{"compound": "bare Mo(110) surface", "system": "C atom (in CH3S; bonded to 3 H and S) of reacted MeSH (split into CH3S (on Mo) and H (on Mo)), adsorption density 0.89 nm⁻²", "method": "r2SCAN+rVV10", "remark": "other products may be lower", "bond length C-H [Å]": 1.09, "bond length C-S [Å]": 1.83, "height above the adsorbate-free surface's top heavy atom [Å]": 3.6}
{"compound": "the reaction WO2Cl2* + B* → WO2Cl* + BCl* on W(110)", "method": "harmonic transition-state theory on rev-vdW-DF2", "remark": "this method missed its lab check on barriers", "log10 of the backward rate constant in s⁻¹ (300 °C, per site at unit coverages)": 6.5}
{"compound": "gas-phase reaction GeMe3(NiPr2) → GeMe3(NHiPr) + propene", "method": "PBE0-D3(BJ)", "remark": "not checked against measurements", "activation enthalpy at 298 K (one step) [kJ/mol]": 256.3, "activation entropy at 298 K and 1 bar (one step) [J/(mol K)]": -4}
{"compound": "reaction 5/2 [Al(CH3)2Cl]2(g) + 1/2 [RhCl3]2(g) + 3 H2(g) → RhAl(s) + 4 Al(CH3)Cl2(g) + 6 CH4(g)", "method": "CCSD(T) with measured sublimation enthalpies and rev-vdW-DF2's formation energy of the solid", "reaction enthalpy at 298 K [eV]": -7.82}
{"compound": "two-atom system of uncharged P and Bi in free space", "system": "lowest-lying state found, taken as positive with the positive pole at Bi", "method": "scalar-relativistic r2SCAN", "dipole moment (0.7 Å apart) [D]": 2.21, "dipole moment (0.8 Å apart) [D]": 3.73, "dipole moment (0.9 Å apart) [D]": 3.28, "dipole moment (1 Å apart) [D]": 2.45, "dipole moment (1.1 Å apart) [D]": 1.72, "dipole moment (1.2 Å apart) [D]": 1.16}
{"compound": "Ge(110) surface with its remaining dangling bonds terminated by H", "system": "reaction CH3* + H* → CH4(g) (recombinative desorption) at two bonded surface atoms (Ge-CH3 and Ge-H), in-plane supercell area 1.36 nm²", "method": "HSE06-D3(BJ)//r2SCAN+rVV10 with a CCSD(T) cluster correction", "remark": "not checked against measurements; the surface rearranged as it relaxed", "reaction energy (to the separated products) [eV]": 1.07, "reaction energy (to the adsorbed products, before desorption) [eV]": 0.89, "desorption energy of the gaseous product [eV]": 0.18}
{"compound": "dissociation of CH₂NH* into CHNH* and H* on the Si-terminated HfSi(210) surface (lattice parameters b < c < a)", "method": "rev-vdW-DF2", "remark": "not checked against measurements", "reaction energy (each species adsorbed separately) [eV]": 0.20}
{"compound": "non-crystalline In–Ga–Zn oxide with [In]:[Ga]:[Zn] = 1:1:4", "system": "O atom (bonded to 4 Zn; 3.06 Å from the defect) at an O vacancy holding one H (charge +1; as H on metal; the missing O was bonded to 1 In and 2 Zn; nearest metals Zn at 1.8 Å, In at 2.0 Å, Zn at 3.0 Å, Zn at 3.1 Å and Ga at 3.1 Å)", "method": "LAK on r2SCAN geometries", "remark": "such values missed their lab check; a learned potential made the glass", "quadrupole coupling C_Q of ¹⁷O [MHz]": 3.03}
{"compound": "amorphous In-Ga-Zn oxide (In:Ga:Zn = 4:1:1)", "system": "10 non-hydroxyl O atoms (those within 4 Å of the defect) at interstitial H (charge -1; as a hydroxyl; nearest metals In at 2.4 Å, In at 2.5 Å, In at 2.8 Å, In at 2.9 Å and In at 2.9 Å)", "method": "r2SCAN", "remark": "not checked against measurements; a learned potential made the glass; it may ionize in a larger cell; metals trap two of the electrons, and in HSE06 such forms are almost never as stable as charge +1; includes a lasting rearrangement of the glass; without the cell's charged background, about 0.2 eV higher per unit of positive charge", "mean initial-state O 1s binding-energy shift (relative to the same atoms without the defect) [eV]": 0.01}
{"compound": "zinc-blende GaAs", "system": "interstitial hydrogen, charge -1, atom: As with 4 Ga at 2.44 to 2.91 Å, 4.6 Å from the defect", "method": "r2SCAN", "Bader charge of As (ground state) [e]": -0.62, "change in the Bader charge of As (from the perfect crystal) [e]": 0.05}
{"compound": "amorphous Al₂O₃ surface with an OH density of 7.2 nm⁻²", "system": "W(CO)6 adsorbed, in-plane cell area 1.11 nm²", "method": "HSE06-D3(BJ)//r2SCAN+rVV10", "remark": "not checked against measurements; includes a surface proton's move; one patch of a glass that a learned potential made; the slab has a lower form", "molecular adsorption energy (negative if bound) [eV]": -0.91}
{"compound": "gaseous MnI(CO)3", "system": "name: tricarbonyliodomanganese", "method": "binary-encounter-Bethe (BEB) theory on Hartree-Fock orbitals with an ωB97M-V threshold", "remark": "not checked against measurements; its ionization threshold is unsure; Hartree-Fock's electronic state may differ from DFT's; a ground state's spin is unsure", "total electron-impact ionization cross section at 10 eV [Å²]": 0.494, "total electron-impact ionization cross section at 12 eV [Å²]": 1.66, "total electron-impact ionization cross section at 15 eV [Å²]": 3.36, "total electron-impact ionization cross section at 20 eV [Å²]": 5.83, "total electron-impact ionization cross section at 30 eV [Å²]": 10.3, "total electron-impact ionization cross section at 50 eV [Å²]": 14.1}
{"compound": "clean TiN(100)", "system": "reaction [C4H7O]* + Hf(NMe2)4 → NMe2* + [C4H7O]Hf(NMe2)3* (Hf(NMe2)4 = tetrakis(dimethylamido)hafnium) at a full inhibitor layer of butanal (bound by butanal → C4H7O* + ½ H2; 5.6 per nm²), in-plane cell area 1.78 nm²", "method": "r2SCAN+rVV10", "remark": "not checked against measurements; from a constrained structure, not a true saddle", "transition-state energy (relative to the separated reactants) [eV]": 2.77, "activation barrier (from the adsorbed state) [eV]": 3.44}
{"compound": "aqueous [Ni(C₂H₇O₇P₂)(H₂O)₅]⁺ ion", "system": "octahedral, triplet, ligand bound by 1 phosphoryl O, protonated at alcohol O and phosphoryl O ×3; ligand, in any protonation state: 1-hydroxyethane-1,1-diphosphonate", "method": "ωB97M-V/SMD//B3LYP-D4 with no outer waters", "HOMO energy [eV]": -10.136, "LUMO energy (may be a diffuse state) [eV]": 0.467, "continuum solvation energy [kJ/mol]": -423.1, "dipole moment (about the center of mass) [D]": 20.80}
{"compound": "clean tantalum (110) surface", "system": "ordered monolayer of the thiol C6H6S (R-SH → RS* + ½ H2, R = phenyl), molecules packed at 3.72 per nm², 2 to a cell", "method": "rev-vdW-DF2", "remark": "this kind of calculation missed its lab check; such tilts were far too large; a packing with broken molecules is lower, so the layer may not last", "mean tilt of the tails from the surface normal [degrees]": 35}
{"compound": "two-atom system of uncharged Ar and Cd in free space", "system": "ΔE = E_pair − ΣE_atom, lowest electronic state identified", "method": "scalar-relativistic Hartree-Fock", "remark": "not checked against measurements", "interaction energy (0.25 Å apart) [eV]": 9086.3, "interaction energy (0.3 Å apart) [eV]": 6076.8, "interaction energy (0.35 Å apart) [eV]": 4149.5, "interaction energy (0.4 Å apart) [eV]": 2904.9, "interaction energy (0.5 Å apart) [eV]": 1564.2, "interaction energy (0.6 Å apart) [eV]": 921.8}
{"compound": "gas-phase dissociative electron attachment e⁻ + TeCl(OiPr) → Te(OiPr) + Cl⁻", "method": "r2SCAN-D4//ωB97X-D3(BJ)", "remark": "not checked against measurements", "thermochemical threshold energy at 0 K [eV]": -0.82}
{"compound": "OH(ads) on clean Ir(111)", "system": "associative (non-dissociative) adsorption at 0.98 nm⁻²", "method": "r2SCAN+rVV10", "remark": "this method missed its lab check", "adsorption energy (negative if bound) [eV]": -2.71}
{"compound": "gaseous Cu(acac)(NH3)", "system": "name: (acetylacetonato)(ammine)copper", "method": "binary-encounter-Bethe (BEB) theory on Hartree-Fock orbitals with an ωB97M-V threshold", "remark": "not checked against measurements; its ionization threshold is unsure; Hartree-Fock's electronic state may differ from DFT's", "peak total electron-impact ionization cross section [Å²]": 20.2, "electron energy at the peak of the ionization cross section [eV]": 90}
{"compound": "Ru(0001)-(1×1)-H with H in all fcc hollows", "system": "surface Ru atom (bonded to 2 H and 9 Ru, and to N of the adsorbate; 0.1 Å above the adsorbate-free surface's top heavy atom; one of 2 alike) beside intact adsorbed NH2, adsorption density 0.99 nm⁻²", "method": "r2SCAN ΔSCF on r2SCAN+rVV10 geometries", "remark": "at best metastable, as a reacted form is lower; a bond of the surface opens", "core-level Ru 3d5/2 binding energy (from the Fermi level, calibrated to one measured line) [eV]": 280.00, "core-level Ru 3d5/2 binding-energy shift (relative to the substrate's own line) [eV]": 0.00, "initial-state part of the Ru 3d5/2 shift (relative to the substrate's own line) [eV]": 0.00, "final-state (screening) part of the Ru 3d5/2 shift (relative to the substrate's own line) [eV]": 0.00}
{"compound": "cubic C", "space_group": "Fd3̄m", "system": "substitutional magnesium dopant next to interstitial carbon, charge -2, atom: C with 3 C at 1.33 to 1.39 Å, bonded to the defect's own C", "method": "PBEsol ΔSCF on r2SCAN geometries", "remark": "such values missed their lab check", "core-level C 1s binding-energy shift (relative to the perfect crystal) [eV]": -6.14}
{"compound": "gas-phase electron-impact dissociative ionization e + MoF₃Cl₃ → MoF₃Cl₂⁺ + Cl + 2e", "method": "ωB97M-V//ωB97X-D3(BJ)", "remark": "not checked against measurements", "thermochemical threshold energy at 0 K [eV]": 11.08}
{"compound": "reaction GeH₂(thf)(g) + e⁻ → GeH(thf)(g) + H⁻(g)", "system": "thf: tetrahydrofuran", "method": "CCSD(T)//ωB97X-D3(BJ)", "remark": "not checked against measurements", "thermochemical threshold energy at 0 K [eV]": 2.31}
{"compound": "SiH(NMe2)3 adsorbed on Si(110), with one H on each top Si atom", "system": "associative (non-dissociative) adsorption at 0.80 nm⁻²", "method": "ωB97M-V//r2SCAN+rVV10", "remark": "not checked against measurements", "adsorption energy (negative if bound) [eV]": -0.64}